First-principles data

Calculations on a (01-12)-oriented 3R-RhCuO2 surface (top layer O, then CuRh, from the bulk band edges) with DFT (r2SCAN) yield a CBM depth below vacuum of 3.99 eV.